First-principles data

cubic zinc-blende ZnO with Zr substituted on 4.17% of the cation sites and 4.17% of the cation sites left vacant for charge compensation, stress-free, one quasi-random Zn44Zr2O48 cell
functional: PBEsol
remark: not checked against measurements
energy relative to the wurtzite-type (B4) structure: 0.3 meV per formula unit

zinc blende GaN with Mg on 8.33% of the cation sites and Sn on 8.33% of the cation sites, stress-free, one quasi-random Ga40Mg4Sn4N48 cell
functional: r²SCAN+rVV10
remark: not checked against measurements
energy relative to the wurtzite-type (B4) structure: 5.6 meV per formula unit

h-BN-like BeO with 50% Zn substitution on the cation sublattice, layers constrained to be planar, stress-free, one quasi-random Be24Zn24O48 cell
functional: LDA
remark: not checked against measurements
energy relative to the wurtzite-type (B4) structure: 262.6 meV per formula unit

zinc blende GaN with Ca on 25% of the cation sites and Sn on 25% of the cation sites, stress-free, one quasi-random Ga24Ca12Sn12N48 cell
functional: HSE06 on r²SCAN+rVV10 geometries
remark: not checked against measurements
energy relative to the wurtzite-type (B4) structure: 59.3 meV per formula unit

zinc and silicon co-doped zinc blende Al$_{0.67}$Sc$_{0.33}$N, 4.17 at.% Zn and 4.17 at.% Si on the cation sublattice, stress-free, one quasi-random Al28Sc16Si2Zn2N48 cell
functional: HSE06 on r²SCAN+rVV10 geometries
remark: not checked against measurements
energy relative to the wurtzite-type (B4) structure: 94.8 meV per formula unit

ZnO, layered hexagonal, buckling suppressed by constraint, cation-site dopants Li (8.33%) and B (8.33%), stress-free, one quasi-random Zn40Li4B4O48 cell
functional: HSE06 on r²SCAN+rVV10 geometries
remark: not checked against measurements
energy relative to the wurtzite-type (B4) structure: 178.1 meV per formula unit

zinc blende Zn0.67Mg0.33O with Be on 4.17% of the cation sites, stress-free, one quasi-random Zn30Mg16Be2O48 cell
functional: r²SCAN+rVV10
remark: not checked against measurements
energy relative to the wurtzite-type (B4) structure: 24.7 meV per formula unit

boron and lutetium co-doped zinc blende AlN, 4.17 at.% B and 4.17 at.% Lu on the cation sublattice, stress-free, one quasi-random Al44B2Lu2N48 cell
functional: r2SCAN
remark: not checked against measurements
energy relative to the wurtzite-type (B4) structure: 54.1 meV per formula unit

flat-held layered hexagonal ZnO containing S substituents on 4.17% of anion sites, stress-free, Zn48O46S2 cell
functional: PBEsol
remark: not checked against measurements
energy relative to the wurtzite-type (B4) structure: 140.4 meV per formula unit

AlN, layered hexagonal, buckling suppressed by constraint, cation-site dopants Ga (16.7%) and La (16.7%), stress-free, one quasi-random Al32Ga8La8N48 cell
functional: r²SCAN+rVV10
remark: not checked against measurements
energy relative to the wurtzite-type (B4) structure: 343.1 meV per formula unit

magnesium and silicon co-doped zinc blende Al$_{0.67}$Sc$_{0.33}$N, 2.08 at.% Mg and 2.08 at.% Si on the cation sublattice, stress-free, one quasi-random Al30Sc16SiMgN48 cell
functional: r²SCAN+rVV10
remark: not checked against measurements
energy relative to the wurtzite-type (B4) structure: 103.5 meV per formula unit

hexagonal Al$_{0.75}$Sc$_{0.25}$N (layered, basal planes fixed flat) with site occupancies of 8.33% Si (cation) and 8.33% C (anion), stress-free, one quasi-random Al32Sc12Si4C4N44 cell
functional: HSE06 on r²SCAN+rVV10 geometries
remark: not checked against measurements
energy relative to the wurtzite-type (B4) structure: 166.2 meV per formula unit

rock salt GaN with Li on 4.17% of the cation sites and Ti on 8.33% of the cation sites, stress-free, one quasi-random Ga42Ti4Li2N48 cell
functional: LDA
remark: the same calculation in r2SCAN+rVV10 missed its lab check
energy relative to the wurtzite-type (B4) structure: 670.7 meV per formula unit

AlN, layered hexagonal, buckling suppressed by constraint, cation-site dopants Ca (12.5%) and Sn (12.5%), stress-free, one quasi-random Al36Ca6Sn6N48 cell
functional: r²SCAN+rVV10
remark: not checked against measurements
energy relative to the wurtzite-type (B4) structure: 239.2 meV per formula unit

lithium and zirconium co-doped zinc blende GaN, 8.33 at.% Li and 16.7 at.% Zr on the cation sublattice, stress-free, one quasi-random Ga36Zr8Li4N48 cell
functional: PBEsol
remark: not checked against measurements
energy relative to the wurtzite-type (B4) structure: 73.1 meV per formula unit

zinc and tungsten co-doped zinc blende GaN, 6.25 at.% Zn and 2.08 at.% W on the cation sublattice, stress-free, one quasi-random Ga44Zn3WN48 cell
functional: HSE06 on r²SCAN+rVV10 geometries
remark: not checked against measurements
energy relative to the wurtzite-type (B4) structure: 8.1 meV per formula unit

magnesium and germanium co-doped zinc blende GaN, 25 at.% Mg and 25 at.% Ge on the cation sublattice, stress-free, one quasi-random Ga24Mg12Ge12N48 cell
functional: PBEsol
remark: not checked against measurements
energy relative to the wurtzite-type (B4) structure: 22.1 meV per formula unit

layered hexagonal (held flat) GaN with Cr on 4.17% of the cation sites, stress-free, one quasi-random Ga46Cr2N48 cell
functional: r2SCAN
remark: not checked against measurements
energy relative to the wurtzite-type (B4) structure: 452.4 meV per formula unit

zinc blende GaN with Li on 12.5% of the cation sites and Si on 25% of the cation sites, stress-free, one quasi-random Ga30Si12Li6N48 cell
functional: r2SCAN
remark: not checked against measurements
energy relative to the wurtzite-type (B4) structure: 43.9 meV per formula unit

cubic zinc-blende Zn$_{0.67}$Mg$_{0.33}$O with La substituted on 12.5% of the cation sites and 6.25% of the cation sites left vacant for charge compensation, stress-free, one quasi-random Zn23Mg16La6O48 cell
functional: HSE06 on r²SCAN+rVV10 geometries
remark: not checked against measurements
energy relative to the wurtzite-type (B4) structure: 21.9 meV per formula unit

layered hexagonal (held flat) GaN with Be on 8.33% of the cation sites and Ge on 8.33% of the cation sites, stress-free, one quasi-random Ga40Be4Ge4N48 cell
functional: PBEsol
remark: not checked against measurements
energy relative to the wurtzite-type (B4) structure: 431.3 meV per formula unit

layered hexagonal ZnO (layers constrained to be planar) doped with 8.33% Na on the cation sublattice and charge-compensated by 4.17% vacancies on the O sublattice, stress-free, one quasi-random Zn44Na4O46 cell
functional: HSE06 on r²SCAN+rVV10 geometries
remark: not checked against measurements
energy relative to the wurtzite-type (B4) structure: 105.8 meV per formula unit

zinc blende Zn0.67Mg0.33O with Zr on 2.08% of the cation sites and compensating vacancies on 2.08% of the cation sites, stress-free, one quasi-random Zn30Mg16ZrO48 cell
functional: HSE06 on r²SCAN+rVV10 geometries
remark: not checked against measurements
energy relative to the wurtzite-type (B4) structure: 46.2 meV per formula unit

GaN in the NaCl (B1) structure containing 8.33% calcium and 4.17% niobium on the metal sites, stress-free, one quasi-random Ga42Ca4Nb2N48 cell
functional: HSE06 on r²SCAN+rVV10 geometries
remark: the same calculation in r2SCAN+rVV10 missed its lab check
energy relative to the wurtzite-type (B4) structure: 754.3 meV per formula unit

zinc and hafnium co-doped zinc blende Al$_{0.67}$Sc$_{0.33}$N, 4.17 at.% Zn and 4.17 at.% Hf on the cation sublattice, stress-free, one quasi-random Al28Sc16Hf2Zn2N48 cell
functional: r2SCAN
remark: not checked against measurements
energy relative to the wurtzite-type (B4) structure: 113.5 meV per formula unit

AlN, layered hexagonal, buckling suppressed by constraint, cation-site dopants B (8.33%) and La (8.33%), stress-free, one quasi-random Al40B4La4N48 cell
functional: HSE06 on r²SCAN+rVV10 geometries
remark: not checked against measurements
energy relative to the wurtzite-type (B4) structure: 294.4 meV per formula unit

rock salt AlN with Be on 12.5% of the cation sites and Zr on 12.5% of the cation sites, stress-free, one quasi-random Al36Be6Zr6N48 cell
functional: HSE06 on r²SCAN+rVV10 geometries
remark: the same calculation in r2SCAN+rVV10 missed its lab check
energy relative to the wurtzite-type (B4) structure: 237.7 meV per formula unit

GaN in the NaCl (B1) structure containing 2.08% lithium and 4.17% hafnium on the metal sites, stress-free, one quasi-random Ga45Hf2LiN48 cell
functional: HSE06 on r²SCAN+rVV10 geometries
remark: the same calculation in r2SCAN+rVV10 missed its lab check
energy relative to the wurtzite-type (B4) structure: 832.4 meV per formula unit

layered hexagonal (held flat) GaN with Mg on 12.5% of the cation sites and Ge on 12.5% of the cation sites, stress-free, one quasi-random Ga36Mg6Ge6N48 cell
functional: PBEsol
remark: not checked against measurements
energy relative to the wurtzite-type (B4) structure: 391.0 meV per formula unit

GaN in the NaCl (B1) structure containing 16.7% beryllium and 16.7% titanium on the metal sites, stress-free, one quasi-random Ga32Be8Ti8N48 cell
functional: r2SCAN
remark: the same calculation in r2SCAN+rVV10 missed its lab check
energy relative to the wurtzite-type (B4) structure: 654.6 meV per formula unit

flat-held layered hexagonal Zn$_{0.67}$Mg$_{0.33}$O containing S substituents on 2.08% of anion sites, stress-free, one quasi-random Zn32Mg16O47S cell
functional: HSE06 on r²SCAN+rVV10 geometries
remark: not checked against measurements
energy relative to the wurtzite-type (B4) structure: 82.6 meV per formula unit

Al$_{0.75}$Sc$_{0.25}$N in the NaCl (B1) structure containing 8.33% calcium and 8.33% zirconium on the metal sites, stress-free, one quasi-random Al28Sc12Zr4Ca4N48 cell
functional: LDA
remark: the same calculation in r2SCAN+rVV10 missed its lab check
energy relative to the wurtzite-type (B4) structure: 11.1 meV per formula unit